Calculated properties

monoclinic Y₂PdGe (001) [P2₁/m], 14.5 Å film
functional: HSEsol
remark: doubtful: it includes the strain energy of another functional's geometry
surface energy: 1.39 J/m²

cubic HfS₂ (001) [Fd3̄m], 10.2 Å film
functional: PET-MAD-S 1.6 (machine-learned potential)
surface energy: 0.64 J/m²

Nb3W [R-3m], (0001) surface, 4.6 Å film
functional: PET-MAD-S 1.6 (machine-learned potential)
surface energy: 2.93 J/m²

orthorhombic Ru₅AuGa₆ (001) [Immm], 12.7 Å film
functional: PET-OMAD-S (machine-learned potential)
surface energy: 1.77 J/m²

tetragonal BaTiNiAs₂ (100) [I4̄m2], 8.0 Å film
functional: PBEsol
remark: doubtful
surface energy: 1.17 J/m²

tetragonal BeCu₂Br₄ (100) [I4̄2m], 5.6 Å film
functional: PET-MAD-S 1.6 (machine-learned potential)
surface energy: 0.16 J/m²

orthorhombic HfNiP (010) [Pnma], 3.7 Å film
functional: SevenNet-0 (machine-learned potential)
surface energy: 1.79 J/m²

tetragonal Ti₄In₂C (001) [I4₁/amd], 6.4 Å film
functional: HSE12s
remark: doubtful: it includes the strain energy of another functional's geometry
surface energy: 1.17 J/m²

orthorhombic CaZnO₂ (001) [Pnma], 10.7 Å film
functional: PBEsol
surface energy: 1.24 J/m²

hexagonal close-packed Ba (101̄0), 3.8 Å film
functional: optB88-vdW
remark: doubtful: it includes the strain energy of another functional's geometry
surface energy: 0.43 J/m²

TaW2MoN4 [P-6m2], (11-20) surface, 4.3 Å film
functional: AM05
remark: doubtful: it includes the strain energy of another functional's geometry
surface energy: 2.95 J/m²

trigonal YF₃ (0001) [P3̄c1], 3.5 Å film
functional: r2SCAN
surface energy: 0.59 J/m²

Mg2SnSiAs4 [I-4], (100) surface, 12.0 Å film
functional: r2SCAN
surface energy: 0.86 J/m²

Pd2Sn [P-62m], (10-10) surface, 12.8 Å film
functional: HSE06
remark: doubtful: it includes the strain energy of another functional's geometry
surface energy: 1.32 J/m²

Co2V2O7 [C2/m], (110) surface, 9.8 Å film
functional: HSEsol
remark: doubtful: it includes the strain energy of another functional's geometry
surface energy: 0.49 J/m²

orthorhombic Y₃GeTe₂ (100) [Immm], 8.4 Å film
functional: PBEsol
surface energy: 1.10 J/m²

TiVN [P4/nmm], (100) surface, 7.5 Å film
functional: SevenNet-l3i5 (machine-learned potential)
surface energy: 2.64 J/m²

tetragonal Cu₈Sn (001) [I4/mmm], 7.4 Å film
functional: PET-OMAD-S (machine-learned potential)
surface energy: 1.50 J/m²

hexagonal LaPtPdIn (112̄0) [P6̄m2], 11.5 Å film
functional: r2SCAN
surface energy: 1.11 J/m²

MgLa2ZrO6 [P21/c], (010) surface, 5.8 Å film
functional: WC
remark: doubtful: it includes the strain energy of another functional's geometry
surface energy: 1.28 J/m²

tetragonal GeSc₂Te₄ (100) [I4̄m2], 11.6 Å film
functional: r2SCAN
surface energy: 0.23 J/m²

tetragonal Fe₂Ni₃Cu (110) [P4/mmm], 3.5 Å film
functional: PBEsol
surface energy: 2.56 J/m²

Cd4S3Te [Cm], (010) surface, 6.4 Å film
functional: PBEsol
surface energy: 0.33 J/m²

hexagonal CaScB₄ (112̄0) [P6/mmm], 9.5 Å film
functional: optB86b-vdW
remark: doubtful: it includes the strain energy of another functional's geometry
surface energy: 2.28 J/m²

AgAlO2 [Pna21], (100) surface, 8.0 Å film
functional: PBEsol
surface energy: 1.13 J/m²

monoclinic Y₆AsSb₅ (010) [C2/m], 6.4 Å film
functional: PBEsol
surface energy: 1.19 J/m²

MgZrPd2 [P4/mmm], (110) surface, 9.1 Å film
functional: PBEsol
surface energy: 1.36 J/m²

tetragonal Nb₂W (001) [I4/mmm], 4.9 Å film
functional: SG4
surface energy: 2.79 J/m²

rhombohedral Li₄BaBi₂ (101̄0) [R3̄m], 7.0 Å film
functional: HSE12
remark: doubtful: it includes the strain energy of another functional's geometry
surface energy: 0.70 J/m²

CsRbH2Cl4 [I422], (100) surface, 3.6 Å film
functional: HISS+SOC
remark: doubtful: it includes the strain energy of another functional's geometry
surface energy: 0.12 J/m²

hexagonal Sc₂GeN (112̄0) [P6₃/mmc], 8.0 Å film
functional: PET-OMat-S (machine-learned potential)
surface energy: 1.27 J/m²

tetragonal Au₅Zn₄Ge (101) [P4/mmm], 6.3 Å film
functional: vdW-DF
remark: doubtful: it includes the strain energy of another functional's geometry
surface energy: 0.95 J/m²